DFT results

With r²SCAN+rVV10, we obtain for one Re atom on free-standing monolayer 1H-MoS2 with three empty S columns about one ring (remark: this method missed its lab check) a transition-state energy relative to the isolated atom, for passage through the sheet of -5.67 eV, an E_TS for penetration vs. bulk Re of 2.29 eV and a transition-state energy for passing through the sheet, relative to an adatom on the pristine sheet of -3.98 eV.